First-principles data

Am2O2(CO3) (space group Cmcm) was studied in r2SCAN meta-GGA, where its formation energy equals -2.68 eV/atom.